| Formula | Space group | Case | Functional | Remark | Result |
|---|---|---|---|---|---|
| CoAl | Pm-3m | freestanding 1.22-nm-thick (111)-oriented thin film, 15 atomic layers thick, Al-terminated top and bottom, current in the [1-21] direction at 300 K | RPBE on rescaled PBEsol geometries | not checked against measurements | width-normalised ballistic conductance for a chemical potential shift of -0.2 eV 9.63 G₀/nm; width-normalised ballistic conductance for a chemical potential shift of -0.1 eV 10.1 G₀/nm; width-normalised ballistic conductance for a chemical potential shift of +0.1 eV 7.55 G₀/nm; width-normalised ballistic conductance for a chemical potential shift of +0.2 eV 7.01 G₀/nm |
| monoclinic ZrO2 | P21/c | interstitial H, net spin 1 μB at charge 0 and 0 μB at charge -1, in a metastable form at charge -1 | HSE06 | one charge is never the lowest (negative U); a lower electronic state was found; such energies were too low in their lab check | vertical optical transition energy for electron ionization at q = -1 0.72 eV |
| vacant O site near the boundary between non-crystalline SiO2 and non-crystalline InGaZnO4 | - | distance to interface 1 = 0.8 Å, in a-InGaZnO4, nearest neighbors 1 × Ga, 1 × In, 1 × Si | HSE06 | one site in one model; one charge is only metastable; a lower structure may be missing; this method missed its lab check; includes rebonding | ε_vert(+1→+2) − E_VBM(a-InGaZnO4) 1.38 eV; ionic relaxation energy in charge state +2 after a vertical transition from charge state +1 2.40 eV; ΔQ (+2/+1) 15.4 amu^½ Å |
| amorphous In-Ga-Zn-O (In:Ga:Zn = 3:1:2) | - | Zn atom (bonded to 3 O and 1 H; to 4 O without the defect; 1.92 Å from the defect) at an O vacancy holding two H (charge +2; as one H on metal and a hydroxyl; the missing O was bonded to 1 In, 1 Ga and 2 Zn; nearest metals Zn at 1.7 Å, Ga at 2.0 Å, Zn at 2.1 Å, In at 3.0 Å and Ga at 3.4 Å) | r2SCAN | such values missed their lab check; a learned potential made the glass; includes a lasting rearrangement of the glass | C_Q(⁶⁷Zn) 26.5 MHz; EFG asymmetry parameter η 0.55 |
| OSG (SiCOH) with one methyl group per Si atom (modeled as Si22C22O33H66) | - | one HCl molecule, energetically preferred site in one glass model, centered 2.7 Å from the nearest atom of the unperturbed network, closest approach H–O at 1.80 Å | r2SCAN+rVV10 | not checked against measurements; the glass is a bond-switching model | incorporation energy relative to the isolated gas species (negative if bound) -0.49 eV; E_sol(with ZPE) − E_sol(without ZPE) 0.05 eV |
| zinc-blende GeSi | - | C in an interstitial position | DD-RSH-CAM | a lower state may be missing; this method missed its lab check | max. stable charge state q 1 e; lowest thermodynamically stable charge state -1 e |
| gaseous OsMe3 | - | name: trimethylosmium | CCSD(T)//ωB97X-D3(BJ) | not checked against measurements | vertical ionization potential 7.28 eV; ionization energy (adiabatic) 7.18 eV; vertical electron affinity EA_v 0.90 eV; electron affinity (adiabatic) 0.98 eV; vertical detachment energy of the anion 0.95 eV |
| InGaZnO4 (amorphous, quench rate = 3 K/ps) | - | O atom (bonded to 2 In and 1 Zn; 3.84 Å from the defect) at an O vacancy (charge +2; the missing O was bonded to 2 In and 1 Zn; nearest metals In at 2.2 Å, Zn at 2.5 Å, Ga at 2.9 Å, In at 3.4 Å and Zn at 3.5 Å) | r2SCAN | not checked against measurements; a learned potential made the glass; without the cell's charged background, about 0.2 eV higher per unit of positive charge; with the core hole its sign may differ | initial-state O 1s core-level binding energy shift relative to the O average in the defect-free film -0.23 eV; ΔEB(O 1s, initial state) with respect to the same site in the defect-free cell -0.09 eV |
| the reaction Al(C2H5)F2* → AlF2* + C2H5* on Al-terminated Al3Ta(110) | - | - | rev-vdW-DF2 | this method puts whole depositions too far uphill | reaction energy for separately adsorbed reactants and products 0.80 eV |
| AlN(10-10) surface with each top-layer Al capped by one NH2 and each top-layer N by one H | - | band of the Al-N stretch of NH bonded to Al and Hf (mixed with the motion of the slab's own bonds; one mode per cell) at the reacting site after the step N-H* + Hf(NEtMe)4 → N-Hf(NEtMe)3* + HNEtMe, cell area 0.9 nm² | rev-vdW-DF2 | the product may have lower forms | average interatomic distance in the bonds that stretch 1.831 Å |
| clean (-111) face of HfO2 in the monoclinic phase | - | F atom (in C5HF6O2; bonded to C, and to Hf of the surface) of reacted hexafluoroacetylacetone (enol) (split into C5HF6O2 (on Hf) and H (on O)), surface concentration Γ = 0.76 nm⁻² | HSE06 ΔSCF on r2SCAN+rVV10 geometries | not checked against measurements; other products may be lower | F 1s CLS w.r.t. the C-bound F site of gas-phase H(hfac) (heavy-neighbour distance 1.34 Å) -0.77 eV |
| gas-phase dissociative electron attachment e⁻ + Te(tBu)2 → Te(tBu) + tBu⁻ | - | - | B2GP-PLYP-D3(BJ)//ωB97X-D3(BJ) | not checked against measurements | thermochemical threshold at 0 K 2.07 eV |
| HfN | Fm-3m | vacancy-mediated Ag diffusion, N-substitutional, in a pair with V_N, rich limits at Δμi = 0 or zero vacancy formation energy, whichever is reached first, without other compounds | PBEsol on r2SCAN geometries | the same calculation in r2SCAN missed its lab check; diffusion in real samples may be far faster | Q with thermal equilibrium vacancies (Hf-rich limit) 3.20 eV; Q with thermal equilibrium vacancies (N-rich limit) 5.09 eV |
| short-circuited capacitor of tetragonal P4mm BaTiO3(001) with O-terminated RuO2(110) electrodes | - | 11 cation planes thick, ending in BaO, rutile RuO2 strained to fit the film, single domain | TASK on r2SCAN+rVV10 geometries | the same calculation in r2SCAN+rVV10 missed its lab check; an interface reacted; sensitive to spin; includes any change in the interface's bonding | Φn(P away from electrode) − Φn(P toward electrode) 0.11 eV |
| an isolated pair of neutral C and Cd atoms | - | lowest electronic state found, relative to the separate atoms | scalar-relativistic CCSD(T) | not checked against measurements | interatomic potential at 0.45 Å 822.1 eV; interatomic potential at 0.5 Å 616.9 eV; interatomic potential at 0.6 Å 346.8 eV; interatomic potential at 0.7 Å 197.6 eV; interatomic potential at 0.8 Å 116.7 eV; interatomic potential at 0.9 Å 71.69 eV |
| vacant O site near the boundary between non-crystalline HfO2 and non-crystalline Al2O3 | - | 4.1 Å into a-HfO2 from interface 2, 3 Hf neighbors, EF = E_VBM(a-HfO2), O2 molecule reference | r2SCAN | one site in one model; not checked against measurements | E_f (q = +1) 2.46 eV; E_f (q = 0) 6.52 eV |
| Mo(110) (clean surface) | - | reaction Hf(NMe2)4 → C8H23HfN4* + H* (by C-H scission; Hf(NMe2)4 = tetrakis(dimethylamido)hafnium) at a full inhibitor layer of butylphosphonic acid (bound by BuPO3H2 → PC4H10O3* + ½ H2; 5.9 per nm²), 1.54 nm² supercell | rev-vdW-DF2//r2SCAN+rVV10 | not checked against measurements; a surface atom is drawn up, over an unknown barrier; from a constrained structure, not a true saddle; its electronic state is in doubt; the inhibitors move aside, over an unknown barrier | transition-state level, with the zero of energy at the separated reactants 9.78 eV; activation energy from the adsorbed state 10.26 eV; inhibitor-induced shift in transition-state energy (inhibited minus uninhibited surface, each at its best site) 12.61 eV |
| diamond-structure Si (Fd-3m) in which As replaces 1.56% of the atoms (N_As = 7.7×10²⁰ cm⁻³) | - | neutral dopants arranged periodically, fixed undoped r2SCAN cell, without spin-orbit interaction | LAK on r2SCAN geometries | the same calculation in HSE06 missed its lab check | calculated band gap change of the undoped host at the same electron concentration in a jellium background -0.004 eV; optical mass of the pristine host at the same free-electron density with compensating jellium 0.375 m_e; unscreened ħω_p (undoped host, same electron count, jellium background) 1.69 eV |
| second intermediate in Al–Sb bond cleavage of Al(OH)2(H2O)-SbH2 (AlSb cluster model) by HCl in water | - | 3 further explicit waters, etchant at 1 mol/L, its parts already together, a path on which the metal first binds the new group; at this point: with the bond broken and a new group other than water on the metal | B3LYP-D4/C-PCM | - | length of the Al–Sb bond to the leaving group 4.253 Å; internuclear separation R(Al–Cl) of the new bond 2.143 Å; angle between the newly formed bond and the leaving-group bond 93 degrees |
| substitutional Mo at a lattice site 2.2 Å below the stepped Rh(211) surface | - | - | rev-vdW-DF2 | this method missed its lab check on pure metals | formation energy of substitutional Mo on the Rh site (referenced to the elemental solids) -1.18 eV; E_seg (vs. equivalent site 4.5 Å deep, negative when this site is preferred) -0.32 eV |
| the first transition state in the aqueous cleavage of the Si-O bond of Si(OSiH3)2(OH)-OSiH3 (a cluster model of SiO2) by water (helped by H2SO4) | - | 3 further explicit waters, etchant at 1 mol/L, its parts already together, associative path; at this point: Si-O forms | B3LYP-D4/C-PCM | - | length of the Si–O bond to the leaving group 1.709 Å; magnitude of the imaginary frequency ν‡ 99 cm^-1; silicon–oxygen separation along the forming bond 2.265 Å; forming bond–leaving group bond angle 179 degrees |
| AuGa2 | Fm-3m | - | HSE06 | not checked against measurements | specific Sharvin conductance, (001) plane 0.702 ×10¹⁵ S/m²; specific Sharvin conductance, (110) plane 0.709 ×10¹⁵ S/m²; specific Sharvin conductance, (111) plane 0.736 ×10¹⁵ S/m²; direction-averaged specific Sharvin conductance 0.717 ×10¹⁵ S/m² |
| I-adsorbed Pt(111) (θ = 3.7 I/nm², initially adsorbate-free surface) | - | 0.80 nm² surface cell | r2SCAN+rVV10 | r2SCAN+rVV10's magnetism here may be an artefact | ⟨Q_Bader⟩ for added I bound to 3 Pt at an fcc site 0.06 e; average d(I–Pt) (added I at fcc site, bound to 3 Pt) 2.700 Å |
| sp²-bonded a-BN with one extra Li atom | - | EF at midgap | PBEsol on r2SCAN geometries | not checked against measurements; the glass is a bond-switching model | q of the most stable charge state 1 e |